Simulation summary

BeO (space group No. 58), temperature: 300, bands: hse06, doping: 19
functional: Boltzmann transport with scattering in proportion to the density of states (r²SCAN's bands fitted to HSE06's, with spin-orbit coupling)
Seebeck coefficient at 300 K and an electron concentration of 10¹⁹ cm⁻³ (scattering rate proportional to the DOS): -186 μV K⁻¹
thermopower at 300 K for 10¹⁹ cm⁻³ hole doping with a scattering rate proportional to the density of states: 296 μV K⁻¹

Au2BrCl (space group I41md), temperature: 300, doping: 19
functional: scattering in proportion to the density of states in r²SCAN
Seebeck coefficient at 300 K and an electron concentration of 10¹⁹ cm⁻³ (scattering rate proportional to the DOS): -78 μV K⁻¹
thermopower at 300 K for 10¹⁹ cm⁻³ hole doping with a scattering rate proportional to the density of states: 231 μV K⁻¹

ZnB₂S₄ (space group No. 82), temperature: 300, doping: 19
functional: scattering in proportion to the density of states in r²SCAN
Seebeck coefficient at 300 K and an electron concentration of 10¹⁹ cm⁻³ (scattering rate proportional to the DOS): -186 μV K⁻¹
thermopower at 300 K for 10¹⁹ cm⁻³ hole doping with a scattering rate proportional to the density of states: 350 μV K⁻¹

KTaTe₂ (space group No. 194), temperature: 300, doping: 19
functional: scattering in proportion to the density of states in r²SCAN
Seebeck coefficient at 300 K and an electron concentration of 10¹⁹ cm⁻³ (scattering rate proportional to the DOS): -416 μV K⁻¹
thermopower at 300 K for 10¹⁹ cm⁻³ hole doping with a scattering rate proportional to the density of states: 292 μV K⁻¹

ZnGaBS₄ (space group No. 82), temperature: 300, doping: 19
functional: scattering in proportion to the density of states in r²SCAN
Seebeck coefficient at 300 K and an electron concentration of 10¹⁹ cm⁻³ (scattering rate proportional to the DOS): -101 μV K⁻¹
thermopower at 300 K for 10¹⁹ cm⁻³ hole doping with a scattering rate proportional to the density of states: 403 μV K⁻¹

Li3SbS4 (space group I-42m), temperature: 300, doping: 19
functional: scattering in proportion to the density of states in r²SCAN
Seebeck coefficient at 300 K and an electron concentration of 10¹⁹ cm⁻³ (scattering rate proportional to the DOS): -307 μV K⁻¹
thermopower at 300 K for 10¹⁹ cm⁻³ hole doping with a scattering rate proportional to the density of states: 475 μV K⁻¹

CaGaTeBr3 (space group P3m1), temperature: 300, doping: 19
functional: scattering in proportion to the density of states in r²SCAN with spin-orbit coupling
Seebeck coefficient at 300 K and an electron concentration of 10¹⁹ cm⁻³ (scattering rate proportional to the DOS): -176 μV K⁻¹
thermopower at 300 K for 10¹⁹ cm⁻³ hole doping with a scattering rate proportional to the density of states: 215 μV K⁻¹

AlGeTe₃ (space group No. 148), temperature: 300, doping: 19
functional: scattering in proportion to the density of states in r²SCAN
Seebeck coefficient at 300 K and an electron concentration of 10¹⁹ cm⁻³ (scattering rate proportional to the DOS): -261 μV K⁻¹
thermopower at 300 K for 10¹⁹ cm⁻³ hole doping with a scattering rate proportional to the density of states: 356 μV K⁻¹

BaCdTe2 (space group Pnma), temperature: 300, bands: hse06, doping: 19
functional: Boltzmann transport with scattering in proportion to the density of states (r²SCAN's bands fitted to HSE06's, with spin-orbit coupling)
Seebeck coefficient at 300 K and an electron concentration of 10¹⁹ cm⁻³ (scattering rate proportional to the DOS): -79 μV K⁻¹
thermopower at 300 K for 10¹⁹ cm⁻³ hole doping with a scattering rate proportional to the density of states: 189 μV K⁻¹